Within rev-vdW-DF2//r2SCAN+rVV10, the reaction La* + 3 F* → La vacancy + LaF3(g) at a top La atom (originally bonded to 9 F) on (0001)-oriented LaF3 surface (surface unit cell of 1.33 nm²) (remark: not checked against measurements) is found to have a desorption energy of the volatile etch product of 5.32 eV.